At the DFT-r2SCAN level, SrCu2F8 (space group I422) shows a principal EFG component V$_{zz}$ at the Sr site of -1.54 ×10²¹ V/m², an electric field gradient asymmetry η at the strontium nucleus of 0.00, an abs(C$_Q$) for Sr of 11.4 MHz, a highest-frequency Sr NQR line of 1.89 MHz, a principal EFG component V$_{zz}$ at the Cu site of -23.7 ×10²¹ V/m² and an electric field gradient asymmetry η at the copper nucleus of 0.02.

At the DFT-r2SCAN level, AgZr$_5$Sb$_3$ (space group P6$_3$/mcm) shows a Zr–Ag nearest-neighbor distance of 2.84 Å, a NN Zr–Zr separation of 2.94 Å and a Zr–Sb nearest-neighbor distance of 2.97 Å.

At the DFT-r2SCAN level, Cu$_2$RhNi (space group P4mm) shows a saturation magnetization of 0.37 T and an electron spin polarisation at ε$_F$ of -31 %.

At the DFT-r2SCAN level, Ti3MoGa2C2 (space group P3m1) shows an unscreened free-carrier plasma energy ħω_p of 2.53 eV, a smallest principal value of unscreened ħω_p of 1.54 eV, a ħω of the lowest plasmon of 17.44 eV, a solar absorptance α$_s$ (opaque) of 47 %, a T$_{lum}$ (film thickness 10 nm) of 22 % and a width of the photon-energy range with hyperbolic dispersion of 0.00 eV.